{"compound": "solid Zn(tmeda)(C8H4F3O2S)2 (C8H4F3O2S has SMILES O=C(C=C([O-])C(F)(F)F)c1cccs1)", "system": "molecular crystal, space group P21/c, 4 formula units per primitive cell", "method": "PBE0-D4//rev-vdW-DF2", "remark": "the same calculation in rev-vdW-DF2 missed its lab check on differences between like compounds; melting and decomposition are ignored; this method overstates metal-organics' vapor pressures, on average over tenfold; a very soft mode may overstate the entropy and pressure", "log10(p_vap/Pa) at 25 °C": -4.8, "log10(p_vap/Pa) at 150 °C": 2.3, "log10(p_vap/Pa) at 200 °C": 4.0, "log10(p_vap/Pa) at 250 °C": 5.4, "T_sub(P_vap = 1 Torr) [K]": 420}
{"compound": "solid Fe2(CO)6(S2)", "system": "molecular crystal, space group P-1, 2 formula units per primitive cell", "method": "rev-vdW-DF2", "remark": "this method missed its lab check on differences between like compounds; melting and decomposition are ignored; this method overstates metal-organics' vapor pressures, on average over tenfold; this functional's sublimation energies depend on the pseudopotentials", "log10(p_vap/Pa) at -25 °C": -1.1, "log10(p_vap/Pa) at 25 °C": 1.8, "log10(p_vap/Pa) at 75 °C": 3.9, "T_sub(P_vap = 1 Torr) [K]": 305}
{"compound": "Co2(CO)8 crystal", "system": "molecular crystal, sp. gr. P21/m, Z(primitive) = 4", "method": "r2SCAN+rVV10//rev-vdW-DF2", "remark": "the same calculation in rev-vdW-DF2 missed its lab check on differences between like compounds; melting and decomposition are ignored", "log10(p_vap/Pa) at -50 °C": -5.7, "log10(p_vap/Pa) at 0 °C": -1.4, "log10(p_vap/Pa) at 25 °C": 0.1, "log10(p_vap/Pa) at 50 °C": 1.5, "T_sub(P_vap = 1 Torr) [K]": 337}
{"compound": "BiCl3 crystal", "system": "molecular crystal, space group Pnma", "method": "r2SCAN-D4//rev-vdW-DF2", "remark": "the same calculation in rev-vdW-DF2 missed its lab check on differences between like compounds; melting and decomposition are ignored; the crystal's bond lengths may be wrong, to judge by measurements; the molecule's bonding changes as it leaves the crystal", "log10(p_vap/Pa) at 25 °C": -5.0, "log10(p_vap/Pa) at 175 °C": 1.5, "log10(p_vap/Pa) at 225 °C": 2.8, "log10(p_vap/Pa) at 275 °C": 3.9, "T_sub(P_vap = 1 Torr) [K]": 469}
{"compound": "solid Ru(tfac)2(CO)2", "system": "type: molecular crystal, space group: P-1, Z (primitive): 2, model: ordered (actual crystal disordered)", "method": "PBE0-D4//rev-vdW-DF2", "remark": "the same calculation in rev-vdW-DF2 missed its lab check on differences between like compounds; melting and decomposition are ignored; this method overstates metal-organics' vapor pressures, on average over tenfold", "log10(p_vap/Pa) at 0 °C": 0.0, "log10(p_vap/Pa) at 25 °C": 1.5, "log10(p_vap/Pa) at 50 °C": 2.8, "log10(p_vap/Pa) at 100 °C": 4.8, "T_sub(P_vap = 1 Torr) [K]": 309}
{"compound": "Ti(C5H5)Cl3 crystal", "system": "molecular crystal, sp. gr. P21/m, Z(primitive) = 2", "method": "rev-vdW-DF2", "remark": "this method missed its lab check on differences between like compounds; melting and decomposition are ignored; this method overstates metal-organics' vapor pressures, on average over tenfold; a very soft mode may overstate the entropy and pressure; this functional's sublimation energies depend on the pseudopotentials", "log10(p_vap/Pa) at 25 °C": -0.5, "log10(p_vap/Pa) at 50 °C": 0.7, "log10(p_vap/Pa) at 100 °C": 2.5, "log10(p_vap/Pa) at 150 °C": 3.8, "T_sub(P_vap = 1 Torr) [K]": 363}
{"compound": "solid Al(iPr-amd)3", "system": "molecular crystal, space group R3, 1 formula unit per primitive cell, hypothetical packing copied from the In analogue, an ordered model of a disordered crystal", "method": "r2SCAN+rVV10//rev-vdW-DF2", "remark": "the same calculation in rev-vdW-DF2 missed its lab check on differences between like compounds; melting and decomposition are ignored", "log10(p_vap/Pa) at 25 °C": -7.5, "log10(p_vap/Pa) at 125 °C": -0.9, "log10(p_vap/Pa) at 175 °C": 1.2, "log10(p_vap/Pa) at 225 °C": 2.9, "T_sub(P_vap = 1 Torr) [K]": 473}
{"compound": "AsF5 crystal", "system": "molecular crystal, sp. gr. P63/mmc, Z(primitive) = 2", "method": "rev-vdW-DF2", "remark": "this method missed its lab check on differences between like compounds; melting and decomposition are ignored; this functional's sublimation energies depend on the pseudopotentials", "log10(p_vap/Pa) at -175 °C": -4.3, "log10(p_vap/Pa) at -125 °C": 1.6, "log10(p_vap/Pa) at -75 °C": 4.4, "log10(p_vap/Pa) at 25 °C": 7.1, "T_sub(P_vap = 1 Torr) [K]": 156}
{"compound": "solid Ni(C4H11NO)(acac)2 (C4H11NO has SMILES CN(C)CCO)", "system": "molecular crystal, sp. gr. P-1, Z(primitive) = 2", "method": "r2SCAN-D4//rev-vdW-DF2", "remark": "the same calculation in rev-vdW-DF2 missed its lab check on differences between like compounds; melting and decomposition are ignored; this method overstates metal-organics' vapor pressures, on average over tenfold", "log10(p_vap/Pa) at 25 °C": -5.2, "log10(p_vap/Pa) at 125 °C": 1.0, "log10(p_vap/Pa) at 175 °C": 3.0, "log10(p_vap/Pa) at 225 °C": 4.6, "T_sub(P_vap = 1 Torr) [K]": 425}
{"compound": "GeCl4 crystal", "system": "molecular crystal, sp. gr. P21/c, Z(primitive) = 4", "method": "PBE0-D4//rev-vdW-DF2", "remark": "the same calculation in rev-vdW-DF2 missed its lab check on differences between like compounds; melting and decomposition are ignored", "log10(p_vap/Pa) at -100 °C": -2.1, "log10(p_vap/Pa) at -50 °C": 1.3, "log10(p_vap/Pa) at 0 °C": 3.5, "log10(p_vap/Pa) at 25 °C": 4.3, "T_sub(P_vap = 1 Torr) [K]": 239}
{"compound": "Al(C7H13N)Cl2H(s) (C7H13N = C1CN2CCC1CC2 in SMILES notation)", "system": "molecular crystal, space group P21/c, hypothetical packing copied from the Ga analogue", "method": "rev-vdW-DF2", "remark": "this method missed its lab check on differences between like compounds; melting and decomposition are ignored; this method overstates metal-organics' vapor pressures, on average over tenfold; this functional's sublimation energies depend on the pseudopotentials", "log10(p_vap/Pa) at 25 °C": -3.6, "log10(p_vap/Pa) at 100 °C": 0.1, "log10(p_vap/Pa) at 150 °C": 1.9, "log10(p_vap/Pa) at 200 °C": 3.2, "T_sub(P_vap = 1 Torr) [K]": 431}
{"compound": "RhF6 crystal", "system": "molecular crystal, space group Pnma, 4 formula units per primitive cell, hypothetical packing copied from the Ir analogue", "method": "r2SCAN+rVV10//rev-vdW-DF2", "remark": "the same calculation in rev-vdW-DF2 missed its lab check on differences between like compounds; melting and decomposition are ignored", "log10(p_vap/Pa) at -150 °C": -9.0, "log10(p_vap/Pa) at -100 °C": -2.6, "log10(p_vap/Pa) at -50 °C": 0.9, "log10(p_vap/Pa) at 25 °C": 3.9, "T_sub(P_vap = 1 Torr) [K]": 248}